DFT results

At the r2SCAN on HSE06 geometries level, the Ta–O complex (Ta_{Zr}–O_{i}) in monoclinic ZrO2 (charge 0, spin 1/2, about C1 symmetry, nucleus: Zr with 8 O at 2.08 to 2.36 Å, 2.11 Å from the atom with the most spin) (remark: this charge is never the stable one; the isotropic part is numerically unsure by about 3 MHz; the isotropic part lacks core polarization; in a test radical the isotropic part was over 25% off the all-electron value) shows an isotropic hyperfine parameter a for zirconium-91 of 14.4 MHz.